Calculated properties

Within PBEsol, TiMnSb (P4/nmm) (+2.25% shear strain between [001] and [100]) is found to have a DOS near EF (about ±0.2 eV) of 0.579 states/eV per atom, a total energy per atom referenced to zero strain of 0.643 meV per atom and a shearing stress of 0.523 GPa.